PET-OMAD-S+D3(BJ) (machine-learned potential) gives AuCd2InSe4 in I-42m, No. 121 a lowest q = 0 optical phonon frequency ν_opt (minus sign if imaginary) of -26.31 1/cm.

PBEsol predicts that NbAgSi2 in P4/nmm, No. 129 has a lowest q = 0 optical phonon frequency ν_opt (minus sign if imaginary) of 36.05 1/cm.